Within DFT (HSE06), NbLi₄O₅ (space group P1̄) (start: HSE06) is found to have an energy gap Eg of the HSE06 starting point for one-shot GW of 2.05 eV.